Simulation summary

compound; case; method; remark; core-level Al 2p3/2 binding-energy shift (relative to the substrate's own line) [eV]
hydroxylated α-Al₂O₃ (0001) facet with bridge-bonded OH at a surface concentration of 15.3/nm²; Al atom (bonded to 2 C and Cl, and to O of the surface) of intact adsorbed AlMe2Cl, adsorbed at an areal density of 0.73/nm²; PBEsol ΔSCF on r2SCAN+rVV10 geometries; its lab check passed, but had no case like this; 0.15